Simulation summary

## the reaction CCO* → C2* + O* on Rh(211) precovered with 3.7 CHC per nm², 1.07 nm² cell
rev-vdW-DF2 results
remark: the barrier may be too high, as the path starts above the reactants' lowest state; the layer rearranges into a higher form than its reference, and a lower one may exist
r(C···O) of the scissile bond in the transition structure: 2.13 Å
absolute value of the transition-state imaginary frequency, frozen slab: 316 1/cm
q_ads(TS), net Bader charge: -1.18 e
ZPVE correction to the forward barrier height: -0.06 eV